First-principles data

LuAgSn (P6̄2m) by r2SCAN meta-GGA → shear modulus G 44 GPa, Young modulus 112 GPa
In₂Ga₃As₃S₃ (Pmm2) by the study of doping limits (r2SCAN, against HSE06's band edges) → n-type doping limit below the conduction band minimum 0.01 eV, p-type doping limit relative to the valence band maximum 0.55 eV, minimum of the electron and hole doping limits 0.01 eV
SrCaSi3 (Cmcm) by r2SCAN meta-GGA → ρ_calc 3.05 g/cm^3, E_hull (compound itself excluded from the hull) 25 meV atom⁻¹, cohesive energy (E_coh) 4.05 eV per atom, DOS at the Fermi level 0.38 per eV per atom
LaFe2Si2 (I4/mmm) by r2SCAN meta-GGA → average energy of a set of vacancies 2.20 eV